interstitial O near the a-HfO2/a-In2O3 interface, d = 0.3 Å from interface 2 into a-HfO2, first shell: 1 Hf / 2 O (charge +2), 3 Hf (charge -2) by TASK (remark: one site in one model; a metastable level in HSE06; the glass itself may hold the carrier; the same calculation in HSE06 missed its lab check) => defect level (+2/+1) above EV of a-In2O3 0.04 eV